Calculated properties

Ni2PdCoFe4 (space group #6) / r²SCAN / density of states within about 0.4 eV of the Fermi level 0.594 states/eV per atom / spin polarisation near the Fermi level -55.25 % / largest spin moment on one atom 3.182 μB